According to r2SCAN, a Zn atom (neighbours O at 2.01, 2.04, 2.10 and 2.10 Å; H at 1.84 and 2.00 Å; nearest metal In at 2.97 Å; 1.84 Å from the defect) at an O vacancy holding two H (charge 0; as two H on metals; the missing O was bonded to 2 In, 1 Ga and 1 Zn; nearest metals Zn at 2.0 Å, Ga at 2.4 Å, In at 2.5 Å, In at 2.5 Å and Ga at 3.3 Å) in amorphous InGaZnO4 of low density (4.75 g/cm³) (remark: such values missed their lab check; a learned potential made the glass; the sign means little, as η is near 1) has a C_Q (e²qQ/h) of ⁶⁷Zn of 8.5 MHz and an electric-field-gradient (EFG) asymmetry η of 0.95.